## γ-CuI (F-43m)
DFT-LDA results
zone-center TO phonon frequency: 155 cm⁻¹
measured: zone-centre TO phonon = 128 cm⁻¹ (zinc blende, 190 K, Raman)